Calculated properties

We ran HSE on Re substituting for Sb (site 2 of 3) in SbTe (space group P-3m1) (1 in 18) (remark: doubtful) and found that its net spin magnetic moment per cell is 0.500 μ_B and its max. atomic spin moment m<sub>s</sub> is 0.253 μ_B.